DFT results

AlB2Ga2P5 in Cm, lattice fixed to that of Ga2AlB2As5 by MACE-MPA-0 (machine-learned potential) → lowest zone-centre optic mode frequency (negative when imaginary) 93.35 cm⁻¹
MgHgS2 in R-3m, -0.5% biaxial strain in the (0001) plane by HSE → calculated E_gap 2.5 eV